Simulation summary

Ba₈Ir₄CuAu₃ (space group R3m, No. 160) / DFT-LDA (remark: doubtful: it includes the strain energy of another functional's geometry) / ΔH_mix relative to Ba₂IrCu (R3m) and Ba₂IrAu (R3m) -0.567 meV/atom